Calculated properties

When N bound to a monovacancy in Rh in Fm-3m, no. 225 is calculated with RPBE on rescaled r2SCAN geometries (remark: not checked against measurements), the log₁₀ c_v for 50% N trapping at 100 °C (c_v in vacancies per host atom) is -11.9, the log₁₀ c_v for 50% N trapping at 400 °C (c_v in vacancies per host atom) is -6.9 and the log₁₀ c_v for 50% N trapping at 800 °C (c_v in vacancies per host atom) is -4.6.